DFT results

At the PBEsol (partly with r2SCAN force constants) + T-matrix and Boltzmann transport level, H on O's site in alpha-Al2O3 (space group R-3c) (charge +1, no free-carrier scattering, 1e20 defects/cm³) (remark: the same calculation in r2SCAN missed its lab check on dopants that give free carriers; the defect's scattering is probably a little low) shows a lattice thermal conductivity perpendicular to the c axis at 300 K of 33.1 W/(m·K) and a c-axis lattice thermal conductivity κL at 300 K of 33.8 W/(m·K).

At the HSE06 (partly with r2SCAN force constants) + T-matrix and Boltzmann transport level, Zr on B's site in cubic BAs (space group F-43m) (charge +1, Zr relaxed off the site, no free-carrier scattering, 1e20 defects/cm³) (remark: the same calculation in r2SCAN missed its lab check on dopants that give free carriers; from a small supercell, whose images affect the defect strongly) shows a lattice thermal conductivity κL at 300 K in the mass-only approximation for defect scattering of 194 W/(m·K) and a κL (300 K, defect IFC perturbation only) of 119 W/(m·K).

At the PBEsol (partly with r2SCAN force constants) + T-matrix and Boltzmann transport level, Ge on the Si site in zinc-blende SiC (neutral, 1e20 defects/cm³) (remark: the same calculation in r2SCAN missed its lab check; may not be converged in the phonon mesh) shows a lattice contribution to thermal conductivity at 300 K including boundary scattering with Lb = 20 nm of 30.9 W/(m·K), a lattice contribution to thermal conductivity at 300 K including boundary scattering with Lb = 100 nm of 70.0 W/(m·K) and a lattice contribution to thermal conductivity at 300 K including boundary scattering with Lb = 1000 nm of 124 W/(m·K).

At the PBEsol (partly with r2SCAN force constants) + T-matrix and Boltzmann transport level, O on the N site in wurtzite AlN (charge +1, no free-carrier scattering, averaged over directions) (remark: the same calculation in r2SCAN missed its lab check on dopants that give free carriers; the defect's scattering is probably a little low) shows a κ_lat(300 K) at a defect concentration of 1×10¹⁷ cm⁻³ of 313 W/(m·K), a lattice thermal conductivity (LTC) with 1 × 10^18 defects/cm^3 at T = 300 K of 312 W/(m·K), a 300 K lattice thermal conductivity at a defect density of 1E19 cm-3 of 307 W/(m·K), a κL at 300 K with 1 × 10²⁰ defects/cm³ of 272 W/(m·K) and a 300 K lattice thermal conductivity at a defect density of 1E21 cm-3 of 167 W/(m·K).